Simulation summary

At the MACE-MPA-0 (machine-learned potential) level, Ba3CrN3 [Cmcm] shows a bulk modulus of 46 GPa.
According to r2SCAN, Mo3Co2Cu3 [R32] (remark: doubtful: a missing or small moment may come from starting with too little spin, or none) has a density of states within about 0.2 eV of the Fermi level of 0.955 states/eV per atom, a shear modulus (Hill average) of 59.49 GPa, a Young's modulus (Hill average) of 162.9 GPa, an elastic constant C11 of 284.6 GPa, an elastic constant C12 of 161.4 GPa and an elastic constant C13 of 166.9 GPa.
At the r2SCAN+rVV10 level, PdNb2Te6 [C2/m] shows a density of states within about 0.2 eV of the Fermi level of 0.274 states/eV per atom.
At the sX-LDA level, K2PdHg2Cl8 [C2/m] (-1.5% biaxial strain in the (100) plane) shows a theoretical smallest direct gap of 3.345 eV.
According to r2SCAN, Ir3Co [I4/mmm] (+1% uniaxial strain along [001]) has a net moment of 0.66 μB per atom.
At the PBEsol level, Tl3Ga5C6 [Pm] shows a volume of 15.3 Å³ per atom.
At the vdW-DF2 level, YSc2AlC [P4/mmm] (remark: without LO-TO splitting) shows a top optical phonon of 417 cm⁻¹.
According to LDA, C10H8N6 [P21] (at 0.5 GPa) has a mean electron mass of 3.74 electron masses.
At the LDA level, BaCd2Al [Cmcm] (remark: doubtful: it includes the strain energy of another functional's geometry) shows an energy of formation of -0.27 eV per atom.
At the HSE06 level, ScTa2Ga4 [I4/mmm] shows a lowest optical phonon at the zone centre (negative if imaginary) of 86.91 cm⁻¹.
According to DD-r2SCANH, C14H14N4O4 [P-1] (-1.5% biaxial strain in the (001) plane) has a theoretical smallest direct gap of 4.926 eV.
At the HSE06 level, MgHfPb2O6 [F-43m] shows an energy of formation of -1.74 eV per atom.
At the RPA@PBEsol level, Pt2CoAl3 [P4/mmm] (remark: doubtful: it includes the strain energy of another functional's geometry) shows an energy of formation of -0.80 eV per atom.
According to PET-OMat-S (machine-learned potential), ScAg2O4 [I41/a] has a volume of 11.9 Å³ per atom.
According to DD-RSH-CAM, Sn3P4 [P-43m] (-0.8% biaxial strain in the (111) plane) has an onset of strong absorption (10 per μm) of 2.035 eV, a reflectance at 589 nm of 39.28 %, a refractive index at 589 nm of 4.281, an extinction coefficient at 589 nm of 0.558, a refractive index at 193 nm of 1.334 and an extinction coefficient at 193 nm of 2.562.
At the SOGGA level, FePt2Zn [P4/mmm] (+2.4% biaxial strain in the (001) plane, other dimensions held) shows a density of states within about 0.2 eV of the Fermi level of 0.480 states/eV per atom, a mean Fermi velocity of 5.407 10⁵ m/s, a spin polarisation near the Fermi level of -42.84 %, a largest spin moment on one atom of 3.040 μB, an orbital moment of the most magnetic element of 0.066 μB and an energy relative to the unstrained cell of 22.27 meV/atom.
At the HSE06 level, Ta3Cr5 [Cmmm] (+3% uniaxial strain along [010]) shows a theoretical band gap of 0.00 eV.
At the r2SCAN level, BePbN2 [I-42d] (on the lattice of BeGeN2) shows a shear modulus (Hill average) of 86.41 GPa, a Young's modulus (Hill average) of 240.6 GPa, an elastic constant C11 of 447.9 GPa, an elastic constant C12 of 365.8 GPa and an elastic constant C13 of 326.2 GPa.
At the MN15-L level, Co2NiPt2 [R3m] shows a density of states within about 0.2 eV of the Fermi level of 0.804 states/eV per atom, a spin polarisation near the Fermi level of -67.62 % and a largest spin moment on one atom of 2.427 μB.
At the HSE06+D3(BJ) level, C6H16O14 [P-1] shows a theoretical band gap of 6.73 eV.
At the HSE03 level, cinnabar HgTe (-1.2% uniaxial strain along [0001]) shows an onset of strong absorption (10 per μm) of 2.111 eV, a reflectance at 589 nm of 45.29 %, a refractive index at 589 nm of 5.077, an extinction coefficient at 589 nm of 0.434, a refractive index at 193 nm of 1.128 and an extinction coefficient at 193 nm of 1.658. When unstrained HgTe (F-43m) is measured, the refractive index is 3.7.
According to MACE-MPA-0 (machine-learned potential), Rh2Al2Si [P-3m1] (remark: without LO-TO splitting) has a top optical phonon of 310 cm⁻¹.
According to r2SCAN, Sc2CuInO5 [P3m1] (at 3 GPa) has a change in volume of -4.545 %.
At the TM level, PtTiGeSi [P4mm] shows an energy of formation of -0.54 eV per atom.
At the mBEEF level, NaRhBr6 [R-3] (remark: doubtful: the cells may be in different spin or electronic states, so their differences needn't come from the stated change) shows a density of states within about 0.2 eV of the Fermi level of 0.944 states/eV per atom.
At the HSE06 level, layered LiNbO2 (+1.5% uniaxial strain along [1-100]) shows a mean electron mass of 1.31 electron masses.
At the HSE06+D3(BJ) level, NbS2H [R3m] shows a lowest optical phonon at the zone centre (negative if imaginary) of 273.1 cm⁻¹.
According to PET-OMat-S (machine-learned potential), TiTa4Mn5 [P4/mmm] has a bulk modulus of 214 GPa.
At the PBE+U level, Cs2KMn2F7 [I4/mmm] shows a largest spin moment on one atom of 4.660 μB.
According to DD-PBE0, Na2AlH5 [P4/mmm] (+2.4% biaxial strain in the (110) plane) has a theoretical band gap of 4.28 eV.
According to N12, In2Al4N3Sb3 [P3m1] has a volume of 18.3 Å³ per atom.
According to HSE06@PBE, La2AlLuO6 [Pm] (+2% uniaxial strain along [001]) has a theoretical band gap of 5.00 eV.